formula & symmetry & system & theory & remark & result \\
\hline
Ta$_{6}$Ba$_{3}$Si$_{4}$O$_{26}$ & P$\bar{6}$2m & calculated at 600 K & r²SCAN & - & κ$_{L}$ along c in a single 100 nm grain 2.6 W m-1 K-1 \\
SrIr2Al2 & I4/mmm & 193Ir Mössbauer spectrum & r²SCAN & - & iridium quadrupole splitting Δ -1.18 mm/s; Ir-site V$_{zz}$ -7.65 ×10²¹ V/m²; EFG asymmetry (Ir) 0.00 \\
Co$_{3}$Fe & P4/mmm & - & r²SCAN + SOC & - & magnetic anisotropy energy density -0.53 MJ/m³; magnetocrystalline anisotropy (MCA) -0.037 meV per magnetic atom \\
AlV$_{3}$B$_{4}$ & Pmmm & - & r²SCAN + SOC & - & magnetic anisotropy energy density 0.012 MJ/m³; magnetocrystalline anisotropy (MCA) 0.0028 meV per magnetic atom \\
MoFeRhPt & I-4m2 & - & r²SCAN & - & Mo-site V$_{zz}$ 1.69 ×10²¹ V/m²; Mo NQCC (absolute value) 0.900 MHz; highest zero-field quadrupole resonance frequency of the Mo nuclei 0.270 MHz \\
BaNdGaO4 & P212121 & V on Ga's site, in the growth that favours it most & r²SCAN with HSE06 band edges & - & defect formation energy at mid-gap -0.01 eV \\
U$_{2}$PaS$_{6}$ & Immm & - & r²SCAN & - & avg. Bader charge (Pa) 2.36 e; avg. Bader charge (U) 2.10 e; avg. Bader charge (S) -1.09 e \\
Y2CoAu & P4/mmm & 197Au Mössbauer spectrum & r²SCAN & - & gold quadrupole splitting Δ -2.05 mm/s; Au-site V$_{zz}$ -19.3 ×10²¹ V/m²; EFG asymmetry (Au) 0.00 \\
terbium tantalate (TbTaO₄) & C2/c & Co_{Ta}, growth conditions giving the lowest defect formation energy & r²SCAN with HSE06 band edges & - & formation energy E$_{f}$ of the defect with charge +2 for a Fermi level at the top of the valence band 0.43 eV \\
Be$_{2}$HgBaF$_{8}$ & C2/m & - & r²SCAN & - & Hg NQCC (absolute value) 183 MHz; highest zero-field quadrupole resonance frequency of the Hg nuclei 97.7 MHz \\
MAX-phase V$_{2}$GeC & - & - & PBE0 & - & E$_{f}$ -0.57 eV/atom \\
VRbP$_{2}$O$_{7}$ & P2$_{1}$/c & - & r²SCAN + SOC & - & magnetic anisotropy energy density 0.073 MJ/m³; magnetocrystalline anisotropy (MCA) 0.069 meV per magnetic atom \\
La$_{2}$O$_{4}$ & C2/m & - & GW (G0W0 from r²SCAN) & - & theoretical E$_{g}$ 5.77 eV \\
Tc$_{2}$PdTlO$_{8}$ & P$\bar{1}$ & - & r²SCAN & - & separation of the two highest valence bands in the VBM spin channel 0.66 eV \\
BeZn$_{3}$Se$_{4}$ & P$\bar{4}$3m & beryllium vacancy & HSE & further charges may be stable & (2+/0) thermodynamic transition level above the valence band edge 0.42 eV; (2+/0) thermodynamic transition level below the conduction band edge 2.56 eV; (0/-) thermodynamic transition level above the valence band edge 0.47 eV; (0/-) thermodynamic transition level below the conduction band edge 2.52 eV \\
MnCu$_{2}$Se$_{4}$ & Imma & - & r²SCAN + SOC & - & Mn orbital moment for magnetization along the c axis 0.025 μ_B \\
HgCu$_{2}$NaF$_{8}$ & I422 & - & r²SCAN & - & Hg-site V$_{zz}$ 4.05 ×10²¹ V/m²; EFG asymmetry (Hg) 0.00; Hg NQCC (absolute value) 37.9 MHz; highest zero-field quadrupole resonance frequency of the Hg nuclei 19.0 MHz \\
rhombohedral AlLaO$_{3}$ & - & strontium dopant on a lanthanum site adjacent to the hydrogen interstitial & HSE & - & (+/0) thermodynamic transition level above the valence band edge 0.09 eV; (+/0) thermodynamic transition level below the conduction band edge 5.37 eV; (0/2-) thermodynamic transition level above the valence band edge 4.48 eV; (0/2-) thermodynamic transition level below the conduction band edge 0.98 eV \\
IrNiCrW & Pmmm & - & r²SCAN & - & Ir NQCC (absolute value) 229 MHz; highest zero-field quadrupole resonance frequency of the Ir nuclei 115 MHz \\
MgHgSe2 & C2/m & - & r²SCAN+rVV10 & - & Hg-site V$_{zz}$ -60.7 ×10²¹ V/m²; EFG asymmetry (Hg) 0.13 \\
Na$_{2}$K$_{4}$TeO$_{6}$ & P2$_{1}$/c & valence-band holes & HSE06 + SOC & The holes are so heavy that they may hop rather than move in bands, which the calculation assumes & largest ratio of power factor to scattering time at 300 K 6.5 ×10¹⁰ W/(m K² s); largest ratio of power factor to scattering time at 600 K 6.3 ×10¹⁰ W/(m K² s); largest ratio of power factor to scattering time at 900 K 5.3 ×10¹⁰ W/(m K² s) \\
Ir$_{2}$Sc$_{3}$Y$_{2}$ & C2/m & - & r²SCAN & - & EFG asymmetry (Y) 0.22; Ir-site V$_{zz}$ -23.2 ×10²¹ V/m²; EFG asymmetry (Ir) 0.36; Ir NQCC (absolute value) 457 MHz; highest zero-field quadrupole resonance frequency of the Ir nuclei 233 MHz \\
tetragonal ZrO$_{2}$ & - & interstitial nitrogen diffusion, q=-3 & HSE & With this defect the whole of the smaller supercell can distort from the tetragonal structure, and fall in r2SCAN by 1.6 eV & ΔE$_{m}$ for 3D migration 1.44 eV \\
CdC$_{6}$O$_{4}$Cl$_{2}$·3H$_{2}$O & C2/c & - & HSE06 + SOC & - & σ/τ in the direction of maximum conductivity at zero doping and T = 900 K 2e-05 ×10¹⁸ per Ω m s; undoped electrical conductivity over relaxation time along the second principal axis at 900 K 1.1e-05 ×10¹⁸ per Ω m s; σ/τ (no doping, third principal direction, T = 900 K) 8.6e-06 ×10¹⁸ per Ω m s \\